Calculated properties

We ran r2SCAN on YNiGa₃Ge (space group I4mm, tetragonal) and found that its formation energy is -0.5 eV/atom.
When CaZrSiO₅ (space group C2/c, monoclinic) is calculated with r2SCAN + spin-orbit coupling, the spin-orbit-induced spin splitting in the valence band is 0.00 meV, the linear-in-k valence-band spin-splitting parameter is 0.00 eV Å, the spin splitting ΔCB is 0.00 meV and the conduction band spin splitting parameter αc is 0.00 eV Å.
We ran r2SCAN+rVV10 on AgHg2InSe4 (space group Cm) and found that its electron occupation of the 4d subshell per silver atom is 9.8, its occupied Ag 4d band center relative to the Fermi level is -3.47 eV, its electron occupation of the 5d subshell per mercury atom is 10, its occupied Hg 5d band center relative to the Fermi level is -6.97 eV, its electron occupation of the 5s subshell per indium atom is 1.0 and its occupied In 5s band center relative to the Fermi level is -6.60 eV.
We ran r2SCAN+rVV10 on Ra2PaAs3 (space group C2/m) and found that its average Ra Bader charge is 1.34 e, its average Pa Bader charge is 1.92 e and its average As Bader charge is -1.53 e.
When DyAsSe (space group Pnma, orthorhombic) is calculated with r2SCAN, the dNN(As–As) is 2.56 Å and the distance between the nearest dysprosium and selenium atoms is 2.88 Å.
When Mn₂Ge₃O₈ (space group C2/m, monoclinic) is calculated with r2SCAN+U, the splitting between the top valence band and the next same-spin band is 0.38 eV.
When TaWTe4 (space group Pmn21) is calculated with r2SCAN+rVV10, the real relative permittivity (n² − k²) at 633 nm is 7.9 and the absorptive part ε2 of the complex permittivity for 633 nm light is 10.
We ran r2SCAN+rVV10 shifted to the HSE06 gap on Rb3PrAc2S6 (space group C2/m) and found that its principal refractive index at 589 nm (axis inclined 33° to c) is 2.10, its n (E ∥ b, λ = 589 nm) is 2.22 and its refractive index n at 50° from [100] (λ = 589 nm) is 2.22.
We ran r2SCAN on TaNi₂Ru (space group P4/mmm, tetragonal) and found that its real relative permittivity (n² − k²) at 633 nm is 2.3 and its absorptive part ε2 of the complex permittivity for 633 nm light is 45.
When BaCu₂SnSe₃S (space group P1, triclinic) is calculated with r2SCAN+rVV10, the elastic stiffness C11 is 53.0 GPa, the elastic stiffness C12 is 27.9 GPa, the elastic stiffness C13 is 24.1 GPa, the elastic stiffness C22 is 65.1 GPa, the elastic stiffness C23 is 28.9 GPa and the elastic stiffness C33 is 84.9 GPa.
When KMo6S8 (space group R-3) is calculated with r2SCAN, the θCW is 22 K.
We ran r2SCAN on La2Ag2Ga3 (space group C2/m) and found that its elastic stiffness C44 is 27.7 GPa, its elastic stiffness C55 is 23.4 GPa, its elastic stiffness C66 is 38.8 GPa, its elastic stiffness C15 is 5.5 GPa, its elastic stiffness C25 is -8.0 GPa and its elastic stiffness C35 is -19.2 GPa.
We ran r2SCAN+rVV10 on C₁₆H₃₂Cl₂Ga₂N₂O₂ (space group P1̄, triclinic) and found that its electron occupation of the 4p subshell per gallium atom is 1.1, its DOS-weighted average of E − E_VBM over occupied Ga 4p states is -3.70 eV, its electron occupation of the 2p subshell per carbon atom is 3.0, its DOS-weighted average of E − E_VBM over occupied C 2p states is -4.43 eV, its electron occupation of the 2p subshell per oxygen atom is 4.7 and its DOS-weighted average of E − E_VBM over occupied O 2p states is -3.85 eV.
When Rb₄EuBr₆ (space group R3̄c, rhombohedral) is calculated with r2SCAN+rVV10, the magnetization is 0.20 T.
When NaW2O5(AsO4) (space group P212121) is calculated with HSE06, the theoretical bandgap is 3.2 eV.
We ran r2SCAN on TiAu₄Zn₅ (space group P4/mmm, tetragonal) and found that its elastic stiffness C11 is 158 GPa, its elastic stiffness C12 is 115 GPa, its elastic stiffness C13 is 123 GPa, its elastic stiffness C33 is 141 GPa, its elastic stiffness C44 is 59.4 GPa and its elastic stiffness C66 is 51.0 GPa.